compound & space group & theory & remark & result \\
\hline
Sc6FeIn2 & P-62m & r2SCAN & metallic, and in good metals electrons carry most of the heat & ratio of bulk to shear moduli (K/G) 1.91; speed of longitudinal sound waves 5.04 km/s; speed of sound (transverse waves) 2.80 km/s; mean acoustic wave velocity 3.12 km/s; T$_{D}$ 329 K; κ$_{ph}$,min 0.74 W m-1 K-1 \\
Hf4 Pd1 Ru3 & Pmmm & r2SCAN & - & V/N 17.1 Å3/atom \\
Ag1 Cu7 & C2/m & r2SCAN & - & absorption cross section per particle volume (C$_{abs}$/V) for a small sphere immersed in water, 400 to 700 nm 29 μm²/μm³; absorption cross section per particle volume (C$_{abs}$/V) for a small sphere immersed in water, 700 to 1350 nm 0.96 μm²/μm³ \\
Cu1 In3 Mg12 & P4/mmm & r2SCAN & - & Drude plasma frequency 6.46 eV; rms Fermi velocity ⟨v_F²⟩^(1/2) 9.68 ×10⁵ m/s; ρ$_{0}$ × λ 11.9 ×10⁻¹⁶ Ω m²; ω$_{p}$,min 5.71 eV; maximum plasma energy ħω_p 6.81 eV; ρ$_{0λ}$ along the best axis 10.8 ×10⁻¹⁶ Ω m² \\